Computed values

formula; case; functional; remark; shortest Zr-Ni distance from the solute [Å]; shortest Zr-Al distance from the solute [Å]; net Bader charge of the Zr solute [e]; Voronoi volume VV of solute Zr [Å³]
Zr_Ni substitution at the CSL Σ9 (221)[1-10] symmetric tilt boundary in NiAl (CsCl structure); lowest-energy site, one solute atom per 0.74 nm²; DFT-r2SCAN; a lower, rearranged form isn't counted; 2.56; 2.66; 1.00; 14.1